DFT results

Task: estimate the LDA result for Zr₂ScMgC (No. 123).
Answer: volume 18.5 Å³ per atom

Q: What does WC give for Ag₂NaTlSe₂ (No. 164)?
A: The volume is 23.6 Å³ per atom.

Task: estimate the r2SCAN result for LaPdIrGe2 (I-4m2).
Answer: volume 19.2 Å³ per atom

Q: What does MACE-MPA-0 (machine-learned potential) give for Co₂MoNb (No. 65)?
A: The volume is 13.7 Å³ per atom.

Task: estimate the optB88-vdW result for Mo₂WTaSi₈ (No. 47).
Answer: volume 14.1 Å³ per atom

Q: What does PBEsol give for Cu₂Ti (No. 129)?
A: The volume is 13.0 Å³ per atom.

Q: What does PBEsol give for Pt₂Sc₂MgLi (No. 2)?
A: The volume is 17.4 Å³ per atom.

Q: What does r2SCAN give for K6B2AsP3 (P1)?
A: The volume is 29.5 Å³ per atom.